First-principles data

According to r²SCAN+D3(BJ), an Au-for-Ga substitution in chalcopyrite copper gallium sulfide (12.5% Au) (remark: doubtful) has a total spin magnetic moment of the cell of 0.348 Bohr magnetons and a largest atomic spin magnetic moment of 0.028 Bohr magnetons. According to DD-PBE0, Hf substituting for Gd in GdH2O2Cl [P21/m] (1 in 4) (remark: doubtful) has a total spin magnetic moment of the cell of 20 Bohr magnetons and a largest atomic spin magnetic moment of 6.847 Bohr magnetons.